Calculated properties

crystal; space group; case; method; remark; result
2×1-reconstructed Si(001) with all other surface sites terminated by Cl; -; reaction In(CH3)3(g) → In(CH3)2* + CH3* (dissociative adsorption) at the two atoms of one dimer (bare Si and bare Si), lateral cell size 2.36 nm²; r2SCAN+rVV10; not checked against measurements; relative energy of the product (non-interacting reactants taken as zero) -3.55 eV
3C-silicon carbide; -; H_i diffusion, path: the lowest for long-range travel, charge +1; HSE06; not checked against measurements; "migration barrier 0.57 eV; migration volume (positive if pressure raises the barrier) -0.8 Å3; strain derivative of the migration barrier for biaxial strain in the (001) plane (tensile positive), minimum over orientations -8 meV/%; strain derivative of the migration barrier for biaxial strain in the (001) plane (tensile positive), maximum over orientations 62 meV/%; lower limit over orientations of the slope of hopping barrier versus tensile strain, uniaxial loading along [110] -5 meV/%; maximum strain derivative of the migration barrier over orientations, uniaxial stress along [110] (tensile strain positive) 71 meV/%"
gas-phase reaction Al(SMe)3 → Al(SMe)2 + SMe; -; -; CCSD(T)//PBE0-D3(BJ); not checked against measurements; reaction enthalpy for bond cleavage at 298 K 367.3 kJ mol⁻¹
SiH3 on NiSi(111) with mixed Ni/Si termination; -; lateral cell area: 1.16 nm²; r2SCAN+rVV10//rev-vdW-DF2; not checked against measurements; "average formation energy per adsorbate at a coverage of 0.9 nm⁻², relative to gas-phase SiH4 and H2 -0.97 eV; average formation energy per adsorbate at a coverage of 2.6 nm⁻², relative to gas-phase SiH4 and H2 -0.99 eV; average formation energy per adsorbate at a coverage of 3.5 nm⁻², relative to gas-phase SiH4 and H2 -0.94 eV; average formation energy per adsorbate at a coverage of 4.3 nm⁻², relative to gas-phase SiH4 and H2 -0.89 eV; average formation energy per adsorbate at a coverage of 5.2 nm⁻², relative to gas-phase SiH4 and H2 -0.81 eV; average formation energy per adsorbate at a coverage of 6.0 nm⁻², relative to gas-phase SiH4 and H2 -0.71 eV"
rutile stannic oxide; P42/mnm; nitrogen at the oxygen position (N_O), charge +1, spin 1, about Cs symmetry, nucleus: O with 3 Sn at 2.07 to 2.08 Å, 2.73 Å from the atom with the most spin, mean of 2 alike; HSE06; this charge is never the stable one; "Fermi contact hyperfine coupling a_iso of ¹⁷O -4.96 MHz; ¹⁷O dipolar hyperfine coupling T (A∥ = a_iso + 2T) -5.73 MHz; ¹⁷O NQCC 5.84 MHz; electric field gradient asymmetry parameter 0.08; site spin magnetisation (Voronoi-cell integration) 0.059 electrons; net s-electron spin within the atom's projector augmented-wave sphere 0.002 electrons"
hexagonal BeHfSi; P63/mmc; DFT-r2SCAN optimised crystal structure; HSE06 + Boltzmann transport with a constant mean free path; not checked against measurements; "three-axis average of the transverse orbital MR at a field-mean free path product of 100 T nm 9.8 %; three-axis average of the transverse orbital MR at a field-mean free path product of 1000 T nm 180 %; orbital magnetoresistance with field parallel to current (average of three axes, B times mean free path = 100 T nm) 6.5 %; orbital magnetoresistance with field parallel to current (average of three axes, B times mean free path = 1000 T nm) 65 %"
wurtzite-type AlN containing Zr at 6.25% of cation sites and charge-balancing cation vacancies at 2.08% of cation sites; -; (0001) epitaxial film, -1% biaxial strain, alloy modeled by one Al44Zr3N48 SQS; r2SCAN; the same calculation in HSE06 missed its lab check; calculated VBM–CBM gap (counting any defect levels) 2.86 eV
aminated monoclinic HfO2(001), with 3.8 bridging NH2 and 3.8 bridging OH per nm²; -; "surface O atom (bonded to 3 Hf; 1.8 Å below the surface's top heavy atom; one of 4 alike)"; r2SCAN on r2SCAN+rVV10 geometries; the surface is metastable, as it has a lower form; "Bader charge on O in the ground state -1.32 e; Bader charge on core-ionised O, counting the hole's positive charge -0.79 e"
an isolated pair of neutral Ca and Cu atoms; -; lowest electronic state found, relative to the separate atoms; scalar-relativistic CCSD(T); not checked against measurements; "interaction energy at a separation of 0.25 Å 6609.1 eV; interaction energy at a separation of 0.3 Å 4242.3 eV; interaction energy at a separation of 0.35 Å 2864.1 eV; interaction energy at a separation of 0.4 Å 2027.9 eV; interaction energy at a separation of 0.45 Å 1484.7 eV; interaction energy at a separation of 0.5 Å 1083.9 eV"
cleavage of hydrogen from surface-bound CH3NH, with CH3N and H both staying adsorbed, on TaSi2(10-12) terminated by silicon; -; -; rev-vdW-DF2; not checked against measurements; reaction energy with each species adsorbed separately -0.22 eV
gaseous IrO2Br2; -; name: dibromodioxoiridium; PBE0-D3(BJ)//ωB97X-D3(BJ); not checked against measurements; "adiabatic ionization potential 9.52 eV; vertical first electron affinity 3.01 eV; adiabatic electron affinity (AEA) 4.02 eV; vertical photodetachment energy of the anion 4.83 eV"
4H polytype of SiC (P6₃mc) with boron substituted for 2.78% of its silicon atoms (1.3×10²¹ dopants per cm³); -; dopants: neutral and periodic, site: hexagonal, neighbors: 4 C, lattice: undoped r2SCAN, site symmetry: 3m, SOC: off; LAK on r2SCAN geometries; "the same calculation in HSE06 missed its lab check; another form is close in energy, and other methods may prefer it"; "rigid-band optical effective mass of the undoped host along the c axis at the same hole density 0.969 m_0; m_opt,⊥c of the pristine host under rigid-band hole doping to the same carrier concentration 1.11 m_0"
a-SiO2-coated a-InGaZnO4; -; "Zn atom (bonded to 1 H at 1.90 Å and 3 O at 1.91 to 1.99 Å; bonded to the added H; 1.1 Å into the amorphous InGaZnO4 from the interface) at an O vacancy with added H (charge +1; 0.4 Å into the amorphous SiO2 from the interface) in a stack"; HSE06 ΔSCF; "atoms' shifts narrowly missed their lab check; one small model of the interface"; E_B(Zn 2p, with defect) − E_B(Zn 2p, same atom without defect) 0.78 eV
amorphous InGaZnO4 of low density (5.24 g/cm³); -; "In atom (with a share of the trapped electrons; neighbours O at 2.12, 2.12, 2.16 and 2.50 Å; nearest metal Zn at 2.69 Å; 1.7 Å from the defect) at an O vacancy holding one H (charge -1; as H on metal; the missing O was bonded to 2 In and 2 Zn; nearest metals In at 1.7 Å, Zn at 1.8 Å, In at 2.1 Å, Zn at 2.3 Å and Ga at 3.4 Å)"; r2SCAN ΔSCF; "not checked against measurements; a learned potential made the glass; it may ionize in a larger cell; metals trap two of the electrons, and in HSE06 such forms are almost never as stable as charge +1; without the cell's charged background, about 0.2 eV higher per unit of positive charge"; In 3d chemical shift in binding energy, referenced to the average of all In sites in the defect-free film -0.75 eV
H* on O-precovered, Si-terminated tetragonal MoSi2(112) (7.3 O/nm²); -; lateral cell area: 1.24 nm²; optB88-vdW//rev-vdW-DF2; "the same calculation in rev-vdW-DF2 missed its lab check on clean surfaces; the surface itself rearranges; the layer rearranges into a lower form than its reference; the layer has a lower arrangement that the search missed; may include a further rebuilding of the surface"; "formation energy referenced to gas-phase H2 -0.43 eV; adsorption energy relative to that on the clean surface (positive = destabilized) 0.11 eV"
2H-WSe2; P63/mmc; P on Se's site; HSE06; "may be too deep; not checked against measurements"; "(1−/0) thermodynamic transition level above the valence band edge 0.22 eV; (1−/0) thermodynamic transition level below the conduction band edge 1.29 eV"
orthorhombic TiSi (titanium monosilicide); Pnma; randomly located silicon vacancy defects (V_Si), 12% of Si sites, equivalent to 6.2 per 100 total lattice sites, no thermal vibrations, isotropic average; PBEsol + Kubo-Greenwood; "not checked against measurements; may be somewhat high, as the method gives the perfect crystal a resistivity too; the host has few or slow carriers, so it may be off severalfold"; "ρ_0 158 micro-ohm cm; specific residual resistivity of the defects ρ_0/c 25 μΩ cm per % of sites"
non-crystalline In–Ga–Zn oxide with [In]:[Ga]:[Zn] = 3:1:2; -; "In atom (neighbours O at 2.05, 2.11, 2.17, 2.21 and 2.25 Å; nearest metal Zn at 3.09 Å; 4.68 Å from the defect) at an O vacancy (charge +1; the missing O was bonded to 2 In, 1 Ga and 1 Zn; nearest metals In at 1.7 Å, In at 1.9 Å, Ga at 2.2 Å, Zn at 3.0 Å and Ga at 3.4 Å)"; r2SCAN; "not checked against measurements; a learned potential made the glass; it may ionize in a larger cell; this method's Ga and In couplings were 30 to 70% too small in two measured radicals; the isotropic part lacks core polarization; this form is never the stable one in HSE06"; "isotropic ¹¹⁵In HFCC 67.2 MHz; smallest-magnitude principal value of the ¹¹⁵In hyperfine tensor 66.2 MHz; ¹¹⁵In hyperfine coupling tensor principal component (intermediate in magnitude) 66.5 MHz; principal ¹¹⁵In hyperfine coupling constant of greatest magnitude 68.8 MHz"
Co(tmeda)Cl adsorbed on Co/Si-terminated CoSi(100); -; tmeda: tetramethylethylenediamine; rev-vdW-DF2; -; "minimum bond length from adsorbed-species cobalt to surface silicon 2.16 angstrom; nearest-neighbor distance from adsorbate Co to surface Co 2.49 angstrom; minimum bond length from adsorbed-species nitrogen to surface cobalt 2.22 angstrom; minimum bond length from adsorbed-species chlorine to surface cobalt 2.24 angstrom; longest intra-adsorbate C-N bond length 1.49 angstrom; C–C bond length in the adsorbate 1.53 angstrom"
gas-phase reaction Ni(MeCp)2 → Ni(MeCp) + MeCp; -; -; a collision-limit estimate on ωB97M-V//PBE0-D3(BJ); "not checked against measurements; unsure, as CCSD(T) disagrees"; "log10 of the upper limit to the high-pressure-limit rate constant (s⁻¹) at 200 °C -16.8; log10 of the upper limit to the high-pressure-limit rate constant (s⁻¹) at 300 °C -10.4; log10 of the upper limit to the high-pressure-limit rate constant (s⁻¹) at 400 °C -5.9"
2-atom Rh nucleus on a W(110) substrate; -; lowest-energy isomer identified, without surface reaction; PBEsol; the same calculation in r2SCAN+rVV10 missed its lab check; "binding energy per atom relative to isolated adatoms (positive = bound) 0.04 eV; energy cost of splitting off one atom as an isolated adatom 0.08 eV; E/atom above the bulk metal -0.45 eV; E_b = (E_slab + n E_atom − E_cluster/slab)/n 7.12 eV"
orthorhombic TiSi2 (titanium disilicide); Fddd; substitutional Cl (Cl_Ti) in the off-centre configuration, a < b < c; r2SCAN + defect scattering theory; not checked against measurements; "isotropic average of the dilute-limit defect resistivity per at.% 30.8 μΩ cm per at.%; Δρ_0,a/c in the dilute limit 28.0 μΩ cm per at.%; b-axis residual resistivity per atomic percent in the dilute limit 32.2 μΩ cm per at.%; residual resistivity increase per at.% of defects along [001], dilute limit 32.2 μΩ cm per at.%"
Mg_Si defect in the topmost plane of the Si-terminated (10-12) surface of NbSi2; -; -; BEEF-vdW on rescaled rev-vdW-DF2 geometries; the same calculation in rev-vdW-DF2 missed its lab check on pure metals; "reaction energy ΔE for host + Mg(s) → Mg-substituted host + Si(s) 1.01 eV; seg. energy (ref. like site at depth 4.1 Å, negative favors this site) -0.64 eV"
complex of Re_Mo and a nearby H adatom in unsupported monolayer 2H-MoTe2; -; -; r2SCAN+rVV10; "the same atoms are lower as another defect; such values missed their lab check"; "(1+/2+) thermodynamic transition level above the valence band edge -0.04 eV; (1+/2+) thermodynamic transition level below the conduction band edge 1.22 eV; vacuum-aligned ε(+2/+1) -5.12 eV; (0/1+) thermodynamic transition level above the valence band edge 0.58 eV; (0/1+) thermodynamic transition level below the conduction band edge 0.59 eV; vacuum-aligned ε(+1/0) -4.49 eV"
MoBr4 on B-precovered Mo(110) (23.2 B/nm²); -; lateral cell area: 1.12 nm²; r2SCAN+rVV10//rev-vdW-DF2; the same calculation in rev-vdW-DF2 missed its lab check on clean surfaces; adsorption energy (negative values indicate binding) -0.69 eV
I⁻ formation from gaseous InBr2I by electron-induced ion-pair dissociation, leaving InBr2⁺; -; -; r2SCAN-D4//ωB97X-D3(BJ); not checked against measurements; thermochemical threshold E_th(0 K) 7.45 eV
amorphous oxide of In and Zn in the atomic ratio 1:3; -; "Zn atom (neighbours O at 1.86, 1.91, 2.05 and 2.06 Å; nearest metal Zn at 2.71 Å; 4.7 Å from the defect) at an O vacancy (charge +1; the missing O was bonded to 4 Zn; nearest metals Zn at 1.7 Å, Zn at 2.0 Å, Zn at 2.4 Å, Zn at 2.5 Å and Zn at 3.4 Å)"; HSE06 on r2SCAN geometries; "not checked against measurements; a learned potential made the glass; the isotropic part lacks core polarization; this form is never the stable one in HSE06"; "⁶⁷Zn Fermi contact coupling constant 17.8 MHz; ⁶⁷Zn hyperfine tensor eigenvalue closest to zero 16.9 MHz; principal ⁶⁷Zn HFCC (middle in magnitude) 17.1 MHz; principal ⁶⁷Zn HFCC (largest in magnitude) 19.5 MHz"
wurtzite zinc(II) oxide; -; erbium at the zinc position (Er_Zn); DD-RSH-CAM + a hydrogenic model with r2SCAN's band mass; "the host's gap may be too wide; this method missed its lab check; 4f levels left out"; "(0/1+) thermodynamic transition level above the valence band edge 3.91 eV; (0/1+) thermodynamic transition level below the conduction band edge 0.03 eV"
gaseous HfCl(NMe2)2; -; name: chlorobis(dimethylamido)hafnium; binary-encounter-Bethe (BEB) theory on Hartree-Fock orbitals with an ωB97M-V threshold; "not checked against measurements; Hartree-Fock's electronic state may differ from DFT's"; "σ_max (total electron-impact ionization) 22.9 Å²; peak position of the electron-impact ionization cross section 73 eV"
NiSi2; Fm-3m; free-standing 1.24 nm thick (111) film, 12 atomic layers, both faces Si-terminated and cut 0.78 Å above the next Ni layer, with 8 F atoms/nm² adsorbed in an ordered layer on the top face, 300 K, current along [10-1], by projection on atomic spheres; r2SCAN; -; ballistic conductance projected onto layer 12 from the top (Si), normalised to the total 9.6 %
non-crystalline In–Ga–Zn oxide with [In]:[Ga]:[Zn] = 4:2:3; -; "O atom (neighbours Zn at 2.04 Å (which has 4 O), In at 2.16 Å (5 O), In at 2.25 Å (5 O), In at 2.27 Å (6 O); 2.88 Å from the defect) at an O vacancy (charge 0; the missing O was bonded to 2 In and 2 Ga; nearest metals Ga at 1.5 Å, Ga at 1.9 Å, In at 2.4 Å, In at 2.5 Å and Zn at 3.5 Å)"; LAK with a full core hole on r2SCAN geometries; "such values missed their lab check; a learned potential made the glass; it may ionize in a larger cell"; "shift in the O K-edge absorption threshold with respect to the same atom without the defect -0.12 eV; centre-of-gravity shift of the O K-edge absorption spectrum with respect to the same atom in the defect-free cell -0.10 eV"
amorphous In-Ga-Zn oxide (In:Ga:Zn = 1:3:2); -; "O atom (neighbours Ga at 1.83 Å (which has 4 O), Ga at 1.84 Å (4 O), Zn at 2.08 Å (5 O); 2.86 Å from the defect) at an O vacancy holding one H (charge -1; as H on metal; the missing O was bonded to 1 In and 2 Ga; nearest metals Ga at 1.8 Å, Ga at 2.0 Å, Ga at 2.8 Å, In at 3.0 Å and Zn at 3.3 Å)"; LAK on r2SCAN geometries; "such values missed their lab check; a learned potential made the glass; metals trap two of the electrons, and in HSE06 such forms are almost never as stable as charge +1; includes a lasting rearrangement of the glass"; "C_Q(¹⁷O) -4.75 MHz; quadrupolar asymmetry parameter η_Q 0.54"